* Sc3Na2KSe6 (Cm, No. 8): r2SCAN+D3(BJ) (remark: doubtful: it includes the strain energy of another functional's geometry) energy of mixing from KScSe2 and NaScSe2 in the R3m structure 13.42 meV/atom